diamond cubic elemental silicon (space group Fd-3m, cubic), $\mathrm{Au_{Si}}$-$\mathrm{B_{Si}}$ complex, charge +1, spin 1/2, about C3v symmetry, nucleus: Si with 4 Si at 2.35 to 2.38 Å, 7.92 Å from the atom with the most spin, mean of 3 alike by r2SCAN on HSE06 geometries (remark: sensitive to the k-mesh; rough, as it's sensitive to the k-mesh; the isotropic part lacks core polarization) => isotropic ²⁹Si hyperfine coupling a -4.75 MHz, axial ²⁹Si hyperfine coupling b (A∥ = a + 2b) -1.29 MHz